First-principles data

compound; case; theory; remark; Bader atomic charge of the O atom taking part in the reaction, at the transition state [e]; Bader atomic charge of the Si atom taking part in the reaction, at the transition state [e]; Bader atomic charge of the Mo atom taking part in the reaction, at the transition state [e]; Bader atomic charge of the F atom taking part in the reaction, at the transition state [e]
amorphous Al2O3 with 7.2 OH per 100 Å² of surface; "reaction O-[C4H12NSi]* + MoF6 → O-MoF5* + [C4H12NSi]F at a full inhibitor layer of bis(dimethylamino)dimethylsilane (bound by SiMe2(NMe2)2 + H* → SiC4H12N* + C2H7N; 1.8 per nm²), 1.11 nm² cell"; r2SCAN+rVV10; "an unconfirmed saddle; one patch of a glass that a learned potential made; the slab has a lower form"; -1.21; 3.11; 2.81; -0.85